DFT results

Task: estimate the r2SCAN with spin–orbit coupling result for holes in KSrAsO4·8H2O in I4_1md, tetragonal (remark: The holes are so heavy that they may hop rather than move in bands, which the calculation assumes).
Answer: Seebeck coefficient (1e+18 cm⁻³ doping, 900 K) 832 μV/K, Seebeck coefficient (1e+19 cm⁻³ doping, 900 K) 634 μV/K, Seebeck coefficient (1e+20 cm⁻³ doping, 900 K) 436 μV/K and Seebeck coefficient (1e+21 cm⁻³ doping, 900 K) 235 μV/K

Task: estimate the HSE06 with spin–orbit coupling result for electrons in CdZn2Se3 in Cc.
Answer: Seebeck coefficient (1e+18 cm⁻³ doping, 900 K) -378 μV/K, Seebeck coefficient (1e+19 cm⁻³ doping, 900 K) -192 μV/K and Seebeck coefficient (1e+20 cm⁻³ doping, 900 K) -65 μV/K

Task: estimate the r2SCAN with spin–orbit coupling result for holes in Ba3CrN3 (barium chromium nitride) in P6_3/m, hexagonal (remark: The undoped crystal's own electrons and holes change the coefficient by 10 μV/K or more up to 10²⁰ per cm³ at 300 K, up to 10²¹ at 600 K and up to 10²¹ at 900 K, and the second set's often at heavier doping and lower temperature too. Those values, of which some even have their sign reversed, hang on the overlap, and on giving electrons and holes the same relaxation time. r2SCAN can close a real gap. HSE06 gives these bands no gap).
Answer: Seebeck coefficient (1e+18 cm⁻³ doping, 900 K) -29 μV/K, Seebeck coefficient (1e+19 cm⁻³ doping, 900 K) -29 μV/K, Seebeck coefficient (1e+20 cm⁻³ doping, 900 K) -30 μV/K and Seebeck coefficient (1e+21 cm⁻³ doping, 900 K) -39 μV/K

Task: estimate the r2SCAN with spin–orbit coupling result for electrons in the conduction band of Ag2CdSiS4 in I-42m, tetragonal.
Answer: Seebeck coefficient (1e+18 cm⁻³ doping, 900 K) -448 μV/K, Seebeck coefficient (1e+19 cm⁻³ doping, 900 K) -255 μV/K and Seebeck coefficient (1e+20 cm⁻³ doping, 900 K) -98 μV/K